DFT results

O at the Σ9 symmetric tilt GB in bcc W with boundary plane (114) and tilt axis [1-10] (interstitial solute, 4.69×10¹⁴ atoms/cm²) was studied in r2SCAN (remark: the solute changed the boundary's structure), where its nearest-neighbour O–W spacing (minimum) equals 2.08 angstrom, its Bader partial charge on the O solute equals -1.27 e and its extra boundary-normal displacement of the grains compared with the clean boundary (positive = expansion) equals 0.18 angstrom.